{"compound": "TaW2Ge2Si4(010) surface", "space_group": "#8", "system": "d_slab = 6.9 Å", "method": "DFT-PBEsol", "vacuum work function [eV]": 4.35}
{"compound": "HfTiH4", "space_group": "R-3m", "system": "(11-20) surface, 9.9 Å film", "method": "DFT-PBE", "vacuum work function [eV]": 3.08}
{"compound": "Ag", "system": "(0001) film, about 7 Å thick, with Cu for the outermost Ag", "method": "RPBE", "vacuum work function [eV]": 4.35}
{"compound": "La2PI2", "space_group": "P-3m1", "system": "sheet, 1 layer", "method": "PBE+D3(BJ)", "vacuum work function [eV]": 4.30}
{"compound": "TaNbBi2(010) surface", "space_group": "#44", "system": "d_slab = 3.9 Å", "method": "DFT-PBE", "vacuum work function [eV]": 4.54}
{"compound": "nickel (Ni)", "system": "(11-20)-oriented film, thickness ~8 Å, Fe replacing the outermost Ni atoms", "method": "DFT-PBE", "vacuum work function [eV]": 3.83}
{"compound": "RuRhAl2", "system": "(110)-oriented film, thickness ~10 Å, Ti replacing the outermost Al atoms", "method": "DFT-PBEsol", "vacuum work function [eV]": 4.83}
{"compound": "nickel monosilicide (NiSi)", "system": "(001)-oriented film, thickness ~8 Å, Pt replacing the outermost Ni atoms", "method": "DFT-PBEsol", "vacuum work function [eV]": 4.74}